Computed values

Si on the Hf sublattice at the 180° domain boundary on (010) in polar orthorhombic Hf₀.₅Zr₀.₅O₂ (Pca2_1, No. 29), tetragonal pattern retained, polar layers in registry, alternating cation planes along c, -2% biaxial strain perpendicular to the polar axis, charge state 0, defect at fractional (0, 0, 0) of the non-polar parent, 53 Å² of wall area per defect by LDA on r²SCAN+rVV10 geometries (remark: not checked against measurements) => magnitude of the defect energy difference between the two domains 0.011 eV
missing Al atom at the 180° domain boundary on (213̄0) in wurtzite-phase AlN, IDB*-type boundary kinked every 2½ cells, advancing by displacement of its kinks, defect in the -3 charge state, 123 Å² of wall per defect by LDA on r²SCAN+rVV10 geometries (remark: not checked against measurements; uncorrected for its images' field, which can attract the wall) => magnitude of the defect energy difference between the two domains 0.000 eV